Computed values

Crystal & Symmetry & Case & Method & Remark & Result \\
\hline
InGa2AlSb4 & R3m & neutral Al-on-Ga antisite (site 1 of 2), 32-atom cell, from the pure elements & AM05 & doubtful: it includes the strain energy of another functional's geometry & E_form 0.09 eV \\
trigonal KNa₃Te₂O₆ & No. 147 & - & PBEsol & - & volume per atom 16.1 Å^3/atom \\
Ge2As2Te5 & P-3m1 & neutral Te-on-As antisite, 36-atom cell, from the pure elements & MACE-MPA-0 (machine-learned potential) & doubtful: it includes the strain energy of another functional's geometry & E_form 0.41 eV \\
orthorhombic Rb₂Bi₃ & No. 69 & neutral V_Rb center (10-fold site), 30-atom cell, Bi-rich & SevenNet-l3i5 (machine-learned potential) & doubtful: it relaxed to a cell whose proportions differ from the given one's by over 8% & E_form 0.46 eV \\
W2Mo & I4/mmm & (001) surface, 9.4 Å film & WC & - & electron work function 4.23 eV \\
MoSeTe & R3m & sheet, 2 layers & PBE+D3(BJ) & doubtful & conduction band minimum below the vacuum level 4.60 eV \\
tetragonal SrCaAu₄O₈ & No. 82 & Cl_O center (site 2 of 2), 6.25% Cl & PBE0 & - & theoretical largest energy gap near the Fermi level 2.025 eV; theoretical electronic gap between occupied and empty levels 0.000 eV; M_tot per cell 0.997 μ_B; largest single-site spin moment (m_max) 0.324 μ_B \\
rhombohedral InGa₂Al₂Sb₅ & No. 160 & - & PBE & - & lattice parameter a 4.458 Å; length of lattice vector c 54.59 Å \\